Simulation summary

At the transition-state theory on r2SCAN+rVV10 level, Mo(C6H6)2 adsorbed on a full inhibitor layer of (dimethylamino)trimethylsilane (bound by SiMe3(NMe2) → SiC5H14N* + ½ H2; 2.0 per nm²) on clean (110) facet of Mo (A = 1.54 nm², P = 10 Pa) (remark: not checked against measurements; a structure isn't fully relaxed; with estimated vibrations) shows a lg θ_eq for molecular adsorption at 250 °C, with no reactions considered of -7.1.